Within PBEsol, orthorhombic Co2PdNi5 (Pbam, orthorhombic) is found to have an a of 5.008 Å, a unit cell dimension b of 9.984 Å and a unit-cell parameter c of 3.519 Å.
Within r2SCAN+rVV10, the monoclinic Rh4NiZn (010) surface (C2/m, monoclinic) (slab thickness = 3.9 Å) is found to have a magnetic moment of 0.73 Bohr magnetons per atom.
Tl(Al) (4-fold site) in orthorhombic La2Pd4ZnAl3 (C222, orthorhombic) (1 out of 9) was studied in MACE-MPA-0 (machine-learned potential) (remark: doubtful), where its substitutional energy equals 0.81 eV.
Within PET-MAD-S 1.6 (machine-learned potential), orthorhombic B4AlSb2PAs2 (Imm2, orthorhombic) is found to have a heat of formation of 0.07 eV atom⁻¹.
Within r2SCAN, the (100) surface of MgZr2As2 (P4/mbm) (14.6 Å film) is found to have a surface energy σ of 1.56 J/m2.
Within LDA, a neutral Pd-on-Bi antisite in Pd6CuBi (P4/mmm) (32-atom cell, from the pure elements) (remark: doubtful: it includes the strain energy of another functional's geometry) is found to have a defect formation enthalpy ΔH_f of 1.41 eV.
Within HSE06, Cd substituting for Ag (next to 8 Ag, 2 Al and 2 In) in Ag6InAl (P4/mmm) (1 in 24) is found to have a substitutional energy of -0.03 eV.
Experiment gives TaNO (P21/c) a band gap of 2.5 eV (approximate value). Within HSE12, beta-TaNO (P2_1/c, monoclinic) is found to have a calculated energy gap of 3.50 eV.